DFT results

Al₂CuAg (space group P4mm, no. 99) was studied in PET-OMat-S (machine-learned potential) (remark: doubtful: it includes the strain energy of another functional's geometry), where its energy of formation equals -0.04 eV/atom. In₄Ag₃ (space group I4/mmm, no. 139) was studied in r2SCAN+D3(BJ)-ATM, where its energy of formation equals 0.01 eV/atom. Measurements on InAgTe2 (I-42d) find a formation enthalpy of -123 kJ/mol. InAgTe₂ (space group R3m, no. 160) was studied in GGA-PBE, where its energy of formation equals -0.24 eV/atom. WTaC (space group P3m1, no. 156) was studied in RPBE, where its energy of formation equals -0.36 eV/atom. Al₃In₂CuO₈ (space group Cm, no. 8) was studied in SevenNet-l3i5 (machine-learned potential), where its energy of formation equals -2.13 eV/atom. Within GGA-PBEsol, Ni₂Co₄Ru (space group Cm, no. 8) is found to have an energy of formation of 0.08 eV/atom. ordered Si₀.₁₂₅Ge₀.₈₇₅ (space group Amm2, no. 38) was studied in MS2 (remark: doubtful: it includes the strain energy of another functional's geometry), where its energy of formation equals 0.11 eV/atom. Within r2SCAN+rVV10, Ge₂V₂Te₅ (space group P3̄m1, no. 164) (P-3m1 order with 0% unlike pairs) (remark: doubtful: it includes the strain energy of another functional's geometry) is found to have an energy of formation of -0.22 eV/atom. Within PET-OMAD-S (machine-learned potential), ZnCTe₂ (space group R3m, no. 160) (remark: doubtful: it includes the strain energy of another functional's geometry) is found to have an energy of formation of 0.69 eV/atom. Within PET-OMAD-S (machine-learned potential), In2Ga2P3Sb (space group Cmm2) is found to have an energy of formation of -0.19 eV/atom. MgCdZn2Te4 (space group Cm) was studied in r²SCAN (remark: doubtful: it includes the strain energy of another functional's geometry), where its energy of formation equals -0.67 eV/atom. Li₄NCl (space group R3̄m, no. 166) was studied in PET-OMat-S (machine-learned potential), where its energy of formation equals -0.95 eV/atom. Experimentally, MoC (P-6m2) has a formation enthalpy of -8.4 kJ/mol, or -0.0435 eV/atom (simple hexagonal, 298 K). Within LAK, WC-type MoC is found to have an energy of formation of -0.13 eV/atom. Within AM05, Ni₆FeMn (space group P4/mmm, no. 123) (remark: doubtful: it includes the strain energy of another functional's geometry) is found to have an energy of formation of -0.05 eV/atom. Ga₂In₄P₃Sb₂As (space group Cm, no. 8) was studied in GGA-PBEsol, where its energy of formation equals -0.15 eV/atom. AlNiCu₂ (space group Fm3̄m, no. 225) was studied in SevenNet-l3i5 (machine-learned potential), where its energy of formation equals -0.22 eV/atom. Within MACE-MPA-0 (machine-learned potential), Zn₂HgO₃ (space group P3m1, no. 156) is found to have an energy of formation of -1.10 eV/atom. Pb6Ge5Sn (space group P3m1) was studied in LDA (remark: doubtful: it includes the strain energy of another functional's geometry), where its energy of formation equals 0.21 eV/atom. Within revPBE, TiTaGe4 (space group F222) is found to have an energy of formation of -0.25 eV/atom. CaLi9Co2 (space group P6/mmm) was studied in GGA-PBE, where its energy of formation equals 0.27 eV/atom. Within GGA-PBEsol, Co₄Ag₂PtNi (space group P4/mmm, no. 123) is found to have an energy of formation of 0.37 eV/atom. Within LDA, LaY2ScO6 (space group R3) is found to have an energy of formation of -3.82 eV/atom. Within GGA-PBEsol, HfZrN2 (space group P-6m2) is found to have an energy of formation of -2.13 eV/atom. ordered Cd₀.₅Zn₀.₅O (space group P3m1, no. 156) was studied in r²SCAN (remark: doubtful: it includes the strain energy of another functional's geometry), where its energy of formation equals -1.36 eV/atom.